compound  symmetry  case  lab value  theory  remark  result
Al1 Cr4 Li1 O8  F-43m, No. 216  -  -  r2SCAN+U  -  formation energy per atom -2.57 eV/atom
F8 S1 Si1  R3, No. 146  -  -  r2SCAN+rVV10  -  volume 14.3 Å³ per atom
Cr3Rh2O12  P21/c  -  -  r2SCAN+U  -  calculated Kane energy parameter of the lowest vertical band-to-band transition 0.00 eV; calculated absorption onset offset E_onset − E_g 0.12 eV; Δn(589 nm) 0.066; index of refraction at 589 nm 2.99
O3 Pb1 Pt1  R-3, No. 148  -  -  r2SCAN+rVV10  -  formation energy per atom -0.91 eV/atom
In4 Mg1 Se7  P21, No. 4  -  -  HSEsol  -  formation energy per atom -0.76 eV/atom
TaNb6Al  Pmm2  -  -  r²SCAN  -  net spin moment 0.00 μB/atom
O4 Ru1 Ti1  Cmmm, No. 65  -  -  r²SCAN  -  density 5.58 g/cm^3; E_hull (compound itself excluded from the hull) 62 meV per atom; N(E_F) 0.11 per eV per atom
Cs1 I5 Sn2  C2/m, No. 12  -  -  r2SCAN, of the electrons alone, at long wavelengths  -  birefringence 0.465; refractive index 2.713
ZnGaAl2  R-3m  -  -  r2SCAN+rVV10, from the Fermi surface  -  average Drude plasma frequency 9.37 eV
HfTaC2  I41/amd  -  -  r²SCAN  -  formation energy per atom -0.92 eV/atom
Ge1 Hf1 La1 Nb1 O16 Zr4  P21, No. 4  -  -  r²SCAN  -  formation energy per atom -3.38 eV/atom
Al1 Ge3 Sb1  Pnma, No. 62  -  -  HSE06+D3  -  calculated E_g 0.71 eV
Cu21 O1 Te16  Pm, No. 6  -  -  r2SCAN, from the optical spectrum  -  free-carrier plasma energy 1.82 eV
Nb1 Si1  Cmcm, No. 63  -  -  r²SCAN  -  formation energy per atom -0.61 eV/atom
In1 Li2 Nb2 Rh2 Tl1  P-4m2, No. 115  -  -  HSE06  -  calculated E_g 1.19 eV
BiBO3  R-3c  -  -  HSE06  -  net spin moment 0.00 μB/atom
SrIn2As2  P63/mmc  -  -  r2SCAN+rVV10  -  formation energy per atom -0.80 eV/atom
B2 Cu3 O6  P6/m, No. 175  -  -  r2SCAN+U  -  formation energy per atom -1.55 eV/atom
Co1 Ge1 Ta4  P4/mcc, No. 124  -  -  r2SCAN, intrinsic part, bands filled at 300 K  -  collinear spin Hall conductivity from r2SCAN with spins parallel to the spin current 273 ħ/e S/cm; spin Hall conductivity (r2SCAN) -782 ħ/e S/cm
Al5 Fe1 Mn4 Si5  I4mm, No. 107  -  -  r²SCAN  the magnetic order is undecided  maximum magnetic moment on an individual atom 1.20 μ_B; magnetization 0.06 T; absolute value of the spin polarization at E_F 34 %; ferromagnetic stabilization energy relative to the lowest competing magnetic order 0.0 meV per magnetic atom
C18 P4 Y5  P-3m1, No. 164  -  -  r2SCAN+rVV10  -  volume 13.5 Å³ per atom
Ni2GeSi  P21/m  spin-orbit: if heavy  -  r²SCAN  -  r2SCAN electron-phonon resistivity at 300 K in the lowest-resistivity direction, including any SOC correction 9.77 μΩ-cm; resistivity anisotropy ρ_max/ρ_min (r2SCAN, with any spin-orbit correction) 1.17; ρ_ph(77 K) from Ziman's formula (r2SCAN, with any SOC correction) 1.36 μΩ-cm; temperature coefficient of the phonon-limited resistivity at 300 K (r2SCAN, with any spin-orbit correction) 0.377 % per K; electron transport relaxation time τ_tr at 300 K (Drude model, r2SCAN, incl. any SOC correction) 17.1 fs; plasma frequency (r2SCAN, with any SOC correction) 5.27 eV
MgRhIn  P42/mmc  spin-orbit: if heavy  -  r²SCAN  -  r2SCAN resistivity of a square wire of width 8 nm at 300 K, including any spin-orbit correction 13.7 μΩ-cm
monoclinic ZrO2  -  -  shear modulus 96.5 GPa (monoclinic), Young's modulus 250 GPa (monoclinic)  r²SCAN  -  modulus of elasticity in shear 92 GPa; Young's modulus of elasticity 236 GPa